* In-Ga-O in the amorphous phase (In:Ga at. ratio 1:1), O atom (bonded to 3 In and 1 Ga; 3.20 Å from the defect) at interstitial H (charge -1; as a hydroxyl; nearest metals Ga at 2.3 Å, In at 2.5 Å, In at 2.7 Å, In at 2.7 Å and In at 2.9 Å): LAK on r2SCAN geometries (remark: such values missed their lab check; a learned potential made the glass; metals trap two of the electrons, and in HSE06 such forms are almost never as stable as charge +1) quadrupole coupling C_Q of ¹⁷O 3.66 MHz
* InGaZnO4 (amorphous, quench rate = 270 K/ps), O atom (bonded to 1 In and 2 Ga; to 2 In and 1 Ga without the defect; 2.48 Å from the defect) at an O vacancy holding two H (charge +2; as one H on metal and a hydroxyl; the missing O was bonded to 1 In, 1 Ga and 2 Zn; nearest metals Ga at 1.8 Å, Zn at 2.1 Å, In at 2.3 Å, Zn at 2.5 Å and Zn at 3.3 Å): HSE06 on r2SCAN geometries (remark: such values missed their lab check; a learned potential made the glass) quadrupole coupling C_Q of ¹⁷O 4.83 MHz
* amorphous 2:1:1 indium-gallium-zinc oxide, O atom (bonded to 1 In and 2 Zn; 3.96 Å from the defect) at an O vacancy (charge +2; the missing O was bonded to 2 In, 1 Ga and 1 Zn; nearest metals Zn at 2.2 Å, Ga at 2.4 Å, In at 2.4 Å, In at 2.6 Å and Zn at 3.5 Å): LAK on r2SCAN geometries (remark: such values missed their lab check; a learned potential made the glass; the sign means little, as η is near 1) quadrupole coupling C_Q of ¹⁷O 4.18 MHz
* amorphous 1:4:1 indium-gallium-zinc oxide, O atom (bonded to 1 In, 1 Ga and 2 Zn; 3.33 Å from the defect) at an O vacancy (charge 0; the missing O was bonded to 1 In and 1 Ga; nearest metals Ga at 1.6 Å, In at 1.7 Å, Ga at 2.8 Å, Zn at 3.0 Å and Ga at 3.7 Å): LAK on r2SCAN geometries (remark: such values missed their lab check; a learned potential made the glass) quadrupole coupling C_Q of ¹⁷O -2.57 MHz
* Ga-Zn-O in the amorphous phase (Ga:Zn at. ratio 1:1), O atom (bonded to 2 Ga and 1 Zn; 2.95 Å from the defect) at an O vacancy holding one H (charge +1; as H on metal; the missing O was bonded to 2 Ga and 2 Zn; nearest metals Zn at 1.6 Å, Zn at 1.9 Å, Ga at 3.1 Å, Zn at 3.1 Å and Ga at 3.2 Å): LAK on r2SCAN geometries (remark: such values missed their lab check; a learned potential made the glass; includes a lasting rearrangement of the glass) quadrupole coupling C_Q of ¹⁷O 5.62 MHz
* amorphous In-Ga-Zn oxide (In:Ga:Zn = 4:1:1), O atom (bonded to 2 In, 1 Ga and 1 Zn; 2.67 Å from the defect) at an O vacancy holding two H (charge +2; as one H on metal and a hydroxyl; the missing O was bonded to 2 In, 1 Ga and 1 Zn; nearest metals In at 1.6 Å, Ga at 2.4 Å, In at 2.5 Å, Zn at 2.8 Å and In at 3.7 Å): HSE06 on r2SCAN geometries (remark: such values missed their lab check; a learned potential made the glass) quadrupole coupling C_Q of ¹⁷O 2.85 MHz
* amorphous In-Ga-Zn oxide (In:Ga:Zn = 3:1:1), O atom (bonded to 3 In and 1 Zn; 3.89 Å from the defect) at interstitial H (charge -1; as a hydroxyl; nearest metals In at 2.7 Å, In at 2.8 Å, In at 2.9 Å, In at 3.0 Å and Zn at 3.1 Å): r2SCAN meta-GGA (remark: such values missed their lab check; a learned potential made the glass; metals trap two of the electrons, and in HSE06 such forms are almost never as stable as charge +1; includes a lasting rearrangement of the glass) quadrupole coupling C_Q of ¹⁷O 2.51 MHz, field-gradient asymmetry η 0.72
* In-Ga-O in the amorphous phase (In:Ga at. ratio 1:5), O atom (bonded to 1 In and 2 Ga at 1.84 to 2.07 Å) (the lower in coupling of 2 such), no defects, quench #1: r2SCAN with semicore states (remark: such values missed their lab check; a learned potential made the glass) quadrupole coupling C_Q of ¹⁷O 4.79 MHz